Simulation summary

DFT-r2SCAN run on La₄MgSr (space group P4/mmm) finished: elastic constant C33 = 31.05 GPa, elastic constant C44 = 19.47 GPa, Poisson's ratio (Hill average) = 0.271, longitudinal speed of sound in a polycrystal = 2.828 km/s, transverse speed of sound in a polycrystal = 1.585 km/s, elastic Debye temperature = 156.3 K
DFT-PBEsol run on LaMg₅Sr₄ (space group P4/mmm) finished: elastic constant C33 = 32.67 GPa, elastic constant C44 = 23.66 GPa, Poisson's ratio (Hill average) = 0.239, longitudinal speed of sound in a polycrystal = 3.812 km/s, transverse speed of sound in a polycrystal = 2.233 km/s, elastic Debye temperature = 227.7 K
DFT-r2SCAN run on Ba₂CaSe₃ (space group P3̄m1), constrained to the Ba₂CaS₃ lattice finished: elastic constant C33 = 93.95 GPa, elastic constant C44 = 50.21 GPa, Poisson's ratio (Hill average) = 0.301, longitudinal speed of sound in a polycrystal = 4.538 km/s, transverse speed of sound in a polycrystal = 2.421 km/s, elastic Debye temperature = 260.3 K
DFT-PBEsol run on Cs2AgSiBr5Cl (space group I4mm) finished: elastic constant C33 = 44.33 GPa, elastic constant C44 = 12.62 GPa, Poisson's ratio (Hill average) = 0.305, longitudinal speed of sound in a polycrystal = 3.183 km/s, transverse speed of sound in a polycrystal = 1.685 km/s, elastic Debye temperature = 181.8 K